According to hybrid DFT (HSE06), an As vacancy with added 2 F near the interface of Al2O3 on As-terminated GaAs(001) (0.7 Å into the GaAs from interface 1, the upper As-terminated (001) face of GaAs against Al2O3) (remark: one site in one model; a metastable level; includes a wider rearrangement of the stack; the defect moves or rebonds away from this site; this method missed its lab check) has a transition level above valence band of GaAs (+1/0) of 1.19 eV.